[B2GP-PLYP-D3(BJ)//ωB97X-D3(BJ)] gas-phase dissociative ionization e⁻ + InMeF(dmp) → InMeF⁺ + dmp + 2 e⁻, dmp: 3-dimethylaminopropyl (remark: not checked against measurements): 0 K thermochemical threshold energy = 10.55 eV
[PBE0-D3(BJ)//ωB97X-D3(BJ)] dissociative electron attachment to gas-phase TeO2(OH)2 yielding O⁻ and TeO(OH)2 (remark: not checked against measurements): 0 K thermochemical threshold energy = 0.67 eV
[r2SCAN-D4//ωB97X-D3(BJ)] the gas-phase dissociative ionization e⁻ + Ni(MeCp)H → NiH + MeCp⁺ + 2 e⁻ (remark: not checked against measurements; a ground state's spin is unsure): 0 K thermochemical threshold energy = 10.87 eV
[PBE0-D3(BJ)//ωB97X-D3(BJ)] the gas-phase dissociative ionization e⁻ + SnH2(OH) → SnH2 + OH⁺ + 2 e⁻ (remark: not checked against measurements): 0 K thermochemical threshold energy = 15.67 eV
[B2GP-PLYP-D3(BJ)//ωB97X-D3(BJ)] the gas-phase dissociative electron attachment e⁻ + ScMe2 → ScMe⁻ + CH3 (remark: not checked against measurements): 0 K thermochemical threshold energy = 2.02 eV
[ωB97M-V//ωB97X-D3(BJ)] gas-phase negative ion formation via e⁻ + CH2BrI → CHBrI⁻ + H (remark: not checked against measurements): 0 K thermochemical threshold energy = 2.32 eV
[ωB97M-V//ωB97X-D3(BJ)] gas-phase negative ion formation via e⁻ + GeCl3(OH) → GeCl2(OH)⁻ + Cl (remark: not checked against measurements): 0 K thermochemical threshold energy = 0.29 eV
[B2GP-PLYP-D3(BJ)//ωB97X-D3(BJ)] gas-phase ion-pair dissociation e⁻ + WCl2Br2 → WClBr2⁺ + Cl⁻ + e⁻ (remark: not checked against measurements; a ground state's spin is unsure): 0 K thermochemical threshold energy = 8.38 eV
[PBE0-D3(BJ)//ωB97X-D3(BJ)] gas-phase ion-pair dissociation e⁻ + AlCl(AsH3) → Al(AsH3)⁺ + Cl⁻ + e⁻ (remark: not checked against measurements): 0 K thermochemical threshold energy = 6.93 eV
[PBE0-D3(BJ)//ωB97X-D3(BJ)] the gas-phase dissociative ionization e⁻ + BrCl → Br + Cl⁺ + 2 e⁻ (remark: not checked against measurements): 0 K thermochemical threshold energy = 15.21 eV
[ωB97M-V//ωB97X-D3(BJ)] gas-phase dissociative ionization e⁻ + InMe3(OMe2) → InMe3⁺ + Me2O + 2 e⁻ (remark: not checked against measurements): 0 K thermochemical threshold energy = 8.60 eV
[B2GP-PLYP-D3(BJ)//ωB97X-D3(BJ)] the gas-phase dissociative electron attachment e⁻ + TeOBr → TeBr⁻ + O (remark: not checked against measurements): 0 K thermochemical threshold energy = 1.18 eV